First-principles data

Q: What does r2SCAN+rVV10 give for the reaction O-H* + Ti(NMe2)4 → O-Ti(NMe2)3* + HNMe2 (first ligand exchange) on hydroxylated monoclinic ZrO₂(-111) with 2.3 terminal OH, 2.3 bridging OH and 2.3 H₂O per nm² (A = 1.33 nm² per surface cell)?
A: The d(Ti-O) of the new bond, product is 1.92 Å.